DFT results

DFT-r2SCAN run on (001) SnGe₂ surface (C2/m), H-terminated 8.2 Å slab finished: electron affinity = 3.76 eV
DFT-r2SCAN run on RuHfPb₂O₆ (I4/m) finished: net moment = 0.20 μB per atom